## bare Ru(0001), reaction [C2H5O]* + HfCp(NMe2)3 → NMe2* + [C2H5O]Hf(C5H5)(NMe2)2 (HfCp(NMe2)3 = (cyclopentadienyl)tris(dimethylamido)hafnium) at a full inhibitor layer of ethanol (bound by EtOH → C2H5O* + ½ H2; 5.7 per nm²), less one molecule per cell,, 1.57 nm² cell
rev-vdW-DF2//r2SCAN+rVV10 results
remark: not checked against measurements
reaction energy (from the separated reactants to the adsorbed products): -0.20 eV

## the reaction CH2NH* → CH2N* + H* on Mo(110)
rev-vdW-DF2 results
remark: not checked against measurements
reaction energy (each species adsorbed separately): -0.59 eV